WO3 (space group Pm-3m), -2% uniaxial strain along [001]
functional: MACE-MPA-0 (machine-learned potential)
energy relative to the unstrained cell: 10.22 meV/atom
uniaxial stress, positive in tension: -11.74 GPa

C, atomically thin sheet, -0.8% biaxial strain in its plane
functional: PBEsol
energy relative to the unstrained cell: 4.935 meV/atom
mean in-plane stress, positive in tension: -3.503 N/m